a-SiO2 slab with 4.1 surface OH per nm², reaction Ru(tmm)(CO)3 → Ru(tmm)(CO)2* + CO (Ru(tmm)(CO)3 = tricarbonyl(trimethylenemethane)ruthenium) at a full inhibitor layer of methanesulfonic acid (bound by MeSO3H + OH* → CH3SO3* + H2O; 3.4 per nm²), A = 1.45 nm² per cell by r²SCAN+rVV10 (remark: not checked against measurements; from a constrained structure, not a true saddle; one patch of a glass that a learned potential made; the constraint may raise the top; the slab has a lower form) -> ETS relative to the separated reactants 2.59 eV, Ea from the adsorbed state 3.26 eV, ΔE‡ shift of the TS level by the inhibitor (inhibited − uninhibited, best site on each) 1.55 eV